{"compound": "4H-silicon carbide", "system": "complex formed by substitutional Mg on the Si site and substitutional Ti on the Si site (Mg_Si–Ti_Si), 4H polytype, charge -1, C1 symmetry, local vibrational mode: the 2nd highest of 4, mostly of atoms other than the defect's Mg, in a phonon gap", "method": "HSE06 at r2SCAN's lattice", "remark": "its lab check passed, but had no case like this", "harmonic frequency ω [cm⁻¹]": 702}
{"compound": "hydroxylated α-cristobalite SiO2(101) (single silanols, 4.9 OH/nm²)", "system": "band of the skeletal bend at Si bonded to two C, N and O (mixed with the Si-N stretch of N bonded to two C and Si; skeletal bend at N bonded to two C and Si; one mode per cell) at the reacting site after the step O-H* + SiMe3(NC4H8) → O-SiMe2(NC4H8)* + CH4, cell covering 1.6 square nanometres", "method": "r2SCAN+rVV10", "remark": "such values missed their lab check in r2SCAN+rVV10; the product may have lower forms; less sure, as it couples to atoms that were held", "harmonic frequency ω [cm⁻¹]": 444, "harmonic frequency with H replaced by D [cm⁻¹]": 403}
{"compound": "Mo(110) with no preadsorbed species", "system": "band of the antisymmetric C-H stretch of CH2 bonded to C and three Mo (one mode per cell) at the reacting site after the step ZnEt2 → ZnEt* + Et*, cell covering 1.1 square nanometres", "method": "GGA-PBEsol", "remark": "such values missed their lab check in r2SCAN+rVV10; the product may have lower forms", "harmonic frequency ω [cm⁻¹]": 2549}
{"compound": "wurtzite gallium nitride", "system": "complex formed by substitutional P on the N site and a native N interstitial (P_N–N_i), charge 0, Cs symmetry, local vibrational mode: the 3rd highest of 4, shared by the defect's N and P, in a phonon gap", "method": "RPBE at r2SCAN's lattice", "remark": "its lab check passed, but had no case like this", "harmonic frequency ω [cm⁻¹]": 380}
{"compound": "hydroxylated (-111) surface of monoclinic HfO2 with 2.3 terminal OH/nm² and 2.3 bridging OH/nm²", "system": "band of the bend of OH bonded to two Hf (the 2nd highest in wavenumber of 3 such; one mode per cell) at the reacting site after the step O-H* + HfCl4 → O-HfCl3* + HCl, cell covering 1.3 square nanometres", "method": "GGA-PBEsol", "remark": "such values missed their lab check in r2SCAN+rVV10; the product may have lower forms", "harmonic frequency ω [cm⁻¹]": 1029}
{"compound": "zinc-blende Si0.5Ge0.5", "space_group": "F-43m", "system": "complex formed by substitutional B on the Ge site and substitutional P on the Ge site (B_Ge–P_Ge), an ordered alloy, charge 0, Cs symmetry, local vibrational mode: the 3rd highest of 10", "method": "RPBE at r2SCAN's lattice", "harmonic frequency calculated in the 64-atom host supercell with one k-point [cm⁻¹]": 566}
{"compound": "Ru(0001) with no preadsorbed species", "system": "band of the C-H stretch of CH3 bonded to N (the highest in wavenumber of 7 such; 2 modes per cell) at the reacting site after the step Ta(NMe2)5 → Ta(NMe2)4* + NMe2*, cell covering 1.0 square nanometres", "method": "rev-vdW-DF2", "remark": "such values missed their lab check in r2SCAN+rVV10; the product may have lower forms", "intensity-weighted average harmonic wavenumber [cm⁻¹]": 3096}
{"compound": "Si(110) surface with all other sites capped by H", "system": "band of the As-H stretch of AsH2 bonded to Ge (one mode per cell) at the reacting site after the step AsH3(g) → AsH2* + H* (at two bonded surface atoms (bare Ge and bare Ge)), cell covering 1.3 square nanometres", "method": "r2SCAN+rVV10", "remark": "the product may have lower forms", "harmonic frequency ω [cm⁻¹]": 2210, "Morse-estimated fundamental ν01 [cm⁻¹]": 2134, "harmonic frequency with H replaced by D [cm⁻¹]": 1574}
{"compound": "bare Au(111)", "system": "band of the umbrella of CH3 bonded to Si (3 modes per cell) at the reacting site after the step SiMe3(NMe2) → SiMe3* + NMe2*, 1.2 nm² cell", "method": "GGA-PBEsol", "remark": "such values missed their lab check in r2SCAN+rVV10; the real surface's full reconstruction is left out; the product may have lower forms", "intensity-weighted average harmonic wavenumber [cm⁻¹]": 1195}
{"compound": "monoclinic zirconia", "space_group": "P2_1/c", "system": "complex formed by substitutional Hf on the Zr site and substitutional Si on the Zr site (Hf_Zr–Si_Zr), charge -1, C1 symmetry, local vibrational mode: the highest of 2, mainly a stretch of O-Si", "method": "PBEsol at r2SCAN's lattice", "remark": "its lab check passed, but had no case like this", "harmonic frequency ω [cm⁻¹]": 819}
{"compound": "amorphous InGaZnO4 with 6.9 OH per nm²", "system": "band of the O-H stretch of hydrogen-bonded OH bonded to In and Zn (mixed with the O-H stretch of hydrogen-bonded OH bonded to two Zn; one mode per cell) at the reacting site before the step O-H* + O-SiH2(NEt2)* → (O)2SiH2* + HNEt2 (earlier: SiH2(NEt2)2 binds at O-H and loses NEt2 as HNEt2), 1.2 nm² cell", "method": "r2SCAN+rVV10", "remark": "such values missed their lab check in r2SCAN+rVV10; one small patch, and a learned potential made the glass", "harmonic frequency ω [cm⁻¹]": 3650, "harmonic frequency with H replaced by D [cm⁻¹]": 2657}
{"compound": "(0001)-oriented α-Al2O3 with a hydroxylated surface (15.3 bridging OH sites/nm²)", "system": "band of the Al-O stretch of OH bonded to two Al (mixed with the bend of OH bonded to two Al; 2 modes per cell) at the reacting site after the step Ru(dmbd)(CO)3 → Ru(dmbd)(CO)2* + CO (dmbd = 2,3-dimethylbutadiene), cell covering 1.4 square nanometres", "method": "rev-vdW-DF2", "remark": "such values missed their lab check in r2SCAN+rVV10; the product may have lower forms; less sure, as it couples to atoms that were held", "intensity-weighted average harmonic wavenumber [cm⁻¹]": 641}
{"compound": "bare Al(111)", "system": "band of the bend of CH bonded to two C and Ru (the 6th highest in wavenumber of 6 such; 3 modes per cell) at the reacting site after the step RuCp2 → Ru(C5H5)* + C5H5*, 1.1 nm² cell", "method": "r2SCAN+rVV10", "remark": "such values missed their lab check in r2SCAN+rVV10; the product may have lower forms", "intensity-weighted average harmonic wavenumber [cm⁻¹]": 795, "harmonic frequency with H replaced by D [cm⁻¹]": 602}
{"compound": "alpha-quartz germanium dioxide", "space_group": "P3_121", "system": "complex formed by substitutional N on the O site and substitutional P on the Ge site (N_O–P_Ge), charge 0, C1 symmetry, local vibrational mode: the 4th highest of 7, in a phonon gap", "method": "r²SCAN", "remark": "its lab check passed, but had no case like this", "harmonic frequency ω [cm⁻¹]": 669, "harmonic vibrational frequency with the defect's ¹⁴N replaced by ¹⁵N [cm⁻¹]": 668}
{"compound": "β-Si3N4(10-10) with 4.5 NH2 and 4.5 NH per nm²", "system": "band of the antisymmetric N-C stretch of CH3 bonded to N (3 modes per cell) at the reacting site after the step N-H* + Hf(NMe2)4 → N-Hf(NMe2)3* + HNMe2, 1.3 nm² cell", "method": "r2SCAN+rVV10", "remark": "such values missed their lab check in r2SCAN+rVV10; the product may have lower forms", "intensity-weighted average harmonic wavenumber [cm⁻¹]": 1175, "harmonic frequency with H replaced by D [cm⁻¹]": 1170}
{"compound": "zinc-blende aluminum arsenide", "space_group": "F-43m", "system": "complex formed by an As vacancy defect and a H interstitial defect (Vac_As–H_i), charge +2, C3v symmetry, local vibrational mode: the highest of 3, mainly a stretch of Al-H", "method": "HSE06 at r2SCAN's lattice", "harmonic frequency calculated in the 64-atom host supercell with one k-point [cm⁻¹]": 1539}
{"compound": "Ir(111) with 0.25 ML of O in fcc hollows, (2×2)", "system": "band of the bend of CH bonded to two C and Ru (mixed with the C-C stretch of CH bonded to two C and Ru; C-C stretch of CH2 bonded to two C; the highest in wavenumber of 6 such; one mode per cell) at the reacting site after the step Ru(EtCp)2 → C14H17Ru* + H* (Ru(EtCp)2 dissociates at a C-H bond of an ethyl's CH3), cell covering 1.0 square nanometres", "method": "r2SCAN+rVV10", "remark": "such values missed their lab check in r2SCAN+rVV10; the product may have lower forms", "harmonic frequency ω [cm⁻¹]": 1477, "harmonic frequency with H replaced by D [cm⁻¹]": 1434}
{"compound": "hexagonal lanthanum oxide", "space_group": "P-3m1", "system": "complex formed by substitutional F on the O site and substitutional Si on the La site (F_O–Si_La), charge +2, at a 6-fold site of O, Cs symmetry, local vibrational mode: the 2nd highest of 4", "method": "RPBE at r2SCAN's lattice", "remark": "its lab check passed, but had no case like this", "harmonic frequency calculated in the 70-atom host supercell with one k-point [cm⁻¹]": 830}
{"compound": "cubic magnesium oxide", "space_group": "Fm-3m", "system": "complex formed by substitutional N on the O site and a H interstitial defect (N_O–H_i), charge +1, Cs but nearly C3v symmetry, local vibrational mode: the 3rd highest of 3, a bend or wag of H across its bond to N", "method": "PBEsol at r2SCAN's lattice", "harmonic frequency ω [cm⁻¹]": 1034}
{"compound": "c-indium oxide", "system": "complex formed by substitutional N on the O site and substitutional Ti on the In site (N_O–Ti_In), charge 0, C1 symmetry, local vibrational mode: the 3rd highest of 3, mostly of atoms other than the defect's N, in a phonon gap", "method": "PBEsol at r2SCAN's lattice", "remark": "its lab check passed, but had no case like this; the structure may be metastable in r2SCAN; may lie within the host's longitudinal optical band", "harmonic frequency ω [cm⁻¹]": 257}